Simulation summary

With HSE06 on r²SCAN geometries, we obtain for an O atom (bonded to 2 Ga and 1 Zn; 2.86 Å from the defect) at an O vacancy holding two H (charge 0; as two H on metals; the missing O was bonded to 1 Ga and 3 Zn; nearest metals Ga at 1.6 Å, Zn at 2.1 Å, Zn at 2.2 Å, Zn at 2.7 Å and Zn at 3.4 Å) in amorphous phase of In-Ga-Zn-O with 1:3:6 cation stoichiometry (remark: such values missed their lab check; a learned potential made the glass) a ¹⁷O C_Q of 4.43 MHz. With DFT-r2SCAN, we obtain for an O atom (bonded to 1 In and 2 Ga; 2.88 Å from the defect) at an O vacancy holding one H (charge -1; as H on metal; the missing O was bonded to 1 In and 3 Ga; nearest metals Ga at 1.8 Å, Ga at 2.0 Å, In at 2.5 Å, Ga at 2.5 Å and Ga at 3.1 Å) in amorphous phase of In-Ga-Zn-O with 1:4:1 cation stoichiometry (remark: such values missed their lab check; a learned potential made the glass; metals trap two of the electrons, and in HSE06 such forms are almost never as stable as charge +1) a ¹⁷O C_Q of 6.21 MHz and an electric-field-gradient (EFG) asymmetry η of 0.57. Calculations on an O atom (bonded to 2 In and 1 Ga; 3.49 Å from the defect) at an O vacancy (charge +2; the missing O was bonded to 2 In and 1 Zn; nearest metals In at 2.3 Å, Zn at 2.6 Å, Zn at 2.8 Å, In at 2.9 Å and Zn at 3.2 Å) in amorphous phase of In-Ga-Zn-O with 2:1:2 cation stoichiometry with HSE06 on r²SCAN geometries (remark: such values missed their lab check; a learned potential made the glass) yield a ¹⁷O C_Q of 5.77 MHz. With LAK on r²SCAN geometries, we obtain for an O atom (bonded to 2 In and 3 Zn at 1.97 to 2.61 Å) in amorphous indium-zinc oxide (5:1 In:Zn) (pristine structure from quench run 5) (remark: such values missed their lab check; a learned potential made the glass) a ¹⁷O C_Q of 1.22 MHz. Calculations on an O atom (bonded to 1 In, 1 Ga and 2 Zn; to 1 Ga and 2 Zn without the defect; 3.08 Å from the defect) at an O vacancy (charge 0; the missing O was bonded to 1 In, 1 Ga and 1 Zn; nearest metals In at 1.3 Å, Ga at 1.7 Å, Zn at 3.2 Å, In at 3.4 Å and Zn at 3.5 Å) in amorphous phase of In-Ga-Zn-O with 1:2:1 cation stoichiometry with DFT-r2SCAN (remark: such values missed their lab check; a learned potential made the glass; includes a lasting rearrangement of the glass; the sign means little, as η is near 1) yield a ¹⁷O C_Q of 4.22 MHz and an electric-field-gradient (EFG) asymmetry η of 0.97. With HSE06 on r²SCAN geometries, we obtain for an O atom (bonded to 2 Ga and 1 Zn; 2.76 Å from the defect) (the higher in coupling of 2 such) at an O vacancy holding one H (charge -1; as H on metal; the missing O was bonded to 2 Ga and 1 Zn; nearest metals Zn at 1.8 Å, Ga at 1.8 Å, Ga at 2.4 Å, Ga at 3.0 Å and Ga at 3.2 Å) in amorphous gallium-zinc oxide (2:1 Ga:Zn) (remark: such values missed their lab check; a learned potential made the glass; it may ionize in a larger cell; metals trap two of the electrons) a ¹⁷O C_Q of 5.59 MHz. With DFT-r2SCAN, we obtain for an O atom (of a hydroxyl; neighbours In at 2.15 Å (which has 6 O), In at 2.17 Å (5 O), In at 2.40 Å (6 O); H at 0.994 Å; 0.99 Å from the defect) at interstitial H (charge +1; as a hydroxyl; nearest metals In at 2.6 Å, Ga at 2.6 Å, In at 2.7 Å, In at 3.1 Å and In at 3.2 Å) in amorphous In-Ga-Zn oxide (In:Ga:Zn = 2:1:3) (remark: such values missed their lab check; a learned potential made the glass; includes a lasting rearrangement of the glass) a ¹⁷O C_Q of -4.71 MHz and an electric-field-gradient (EFG) asymmetry η of 0.51. Calculations on an O atom (bonded to 2 In and 1 Zn; 3.37 Å from the defect) at an O vacancy with one H 3.7 Å away (charge -1; as H on metal; the missing O was bonded to 1 In and 2 Zn; the metals nearest to the vacant site are Zn at 1.7 Å, In at 1.8 Å, Zn at 1.8 Å, Zn at 3.0 Å and In at 3.4 Å) in amorphous In-Zn oxide (In:Zn = 2:1) with DFT-r2SCAN (remark: such values missed their lab check; a learned potential made the glass; it may ionize in a larger cell; metals trap two of the electrons, and in HSE06 such forms are almost never as stable as charge +1) yield a ¹⁷O C_Q of 2.19 MHz and an electric-field-gradient (EFG) asymmetry η of 0.72. With LAK on r²SCAN geometries, we obtain for an O atom (bonded to 4 In; to 3 In without the defect; 3.58 Å from the defect) at interstitial H (charge -1; as a hydroxyl; nearest metals In at 2.6 Å, In at 2.6 Å, In at 2.9 Å, In at 3.2 Å and In at 3.5 Å) in amorphous indium-gallium oxide (3:1 In:Ga) (remark: such values missed their lab check; a learned potential made the glass; metals trap two of the electrons, and in HSE06 such forms are almost never as stable as charge +1) a ¹⁷O C_Q of 1.55 MHz. Calculations on an O atom (bonded to 2 Ga and 1 Zn; 3.45 Å from the defect) at interstitial H (charge +1; as a hydroxyl; nearest metals Ga at 2.6 Å, In at 2.7 Å, In at 2.7 Å, Zn at 3.2 Å and Ga at 3.2 Å) in amorphous phase of In-Ga-Zn-O with 2:3:1 cation stoichiometry with LAK on r²SCAN geometries (remark: such values missed their lab check; a learned potential made the glass; includes a lasting rearrangement of the glass) yield a ¹⁷O C_Q of 5.30 MHz. With HSE06 on r²SCAN geometries, we obtain for an O atom (bonded to 2 In and 1 Ga; 2.55 Å from the defect) at an O vacancy holding one H (charge -1; as H on metal; the missing O was bonded to 1 In and 2 Ga; nearest metals Ga at 1.8 Å, Ga at 2.0 Å, In at 2.4 Å, Ga at 2.8 Å and In at 3.1 Å) in amorphous indium-gallium oxide (2:1 In:Ga) (remark: such values missed their lab check; a learned potential made the glass; it may ionize in a larger cell; metals trap two of the electrons, and in HSE06 such forms are almost never as stable as charge +1) a ¹⁷O C_Q of 4.62 MHz. With HSE06 on r²SCAN geometries, we obtain for an O atom (bonded to 2 In and 1 Ga; 2.86 Å from the defect) at an O vacancy holding one H (charge +1; as H on metal; the missing O was bonded to 1 In, 1 Ga and 1 Zn; nearest metals Ga at 1.8 Å, Zn at 1.9 Å, In at 2.3 Å, Ga at 3.2 Å and Ga at 3.5 Å) in amorphous In-Ga-Zn oxide (In:Ga:Zn = 3:2:1) (remark: such values missed their lab check; a learned potential made the glass) a ¹⁷O C_Q of 5.06 MHz.